First-principles data

According to r2SCAN meta-GGA, Sr2InGa (space group P4/mmm) has a volume of 32 Å³/atom.
At the r2SCAN meta-GGA level, Sc2CH2 (space group P-3m1) shows a mean Bader charge (Sc) of 1.76 e, a mean Bader charge (C) of -2.12 e and a mean Bader charge (H) of -0.70 e.
According to r2SCAN meta-GGA, Y2Ni3GaSn4 (space group P-4m2) has an interband ε2 (3 eV) of 15 and an interband ε2 (5 eV) of 9.8.
At the r²SCAN+rVV10 level, W2MoSe4S2 (space group P3m1) shows a mean electron mass of 0.43 m_e.